amorphous HfO<sub>2</sub> network, reaction Hf-O + H2S → Hf-SH + H-O of one molecule with one Hf-O bond, lowest found in a search over such bonds | r2SCAN+rVV10 (remark: this method missed its lab check on reaction energies; a learned potential made the glass; the search is unsure in glasses with a metal; the attacked bond doesn't fully break) | reaction energy ΔE referenced to the isolated molecule and the bare glass, negative if favorable 0.03 eV
α-quartz silicon(IV) oxide in P3<sub>2</sub>21, Zr<sub>Si</sub>-Li<sub>i</sub> complex, net spin 1 μB at charge 0 and 0 μB at charge -1 | DFT (r2SCAN) (remark: one vibration describes it poorly; from an extrapolated curve; such values missed their lab check) | Huang–Rhys factor S for relaxation in charge state -1 from the geometry of charge state 0 57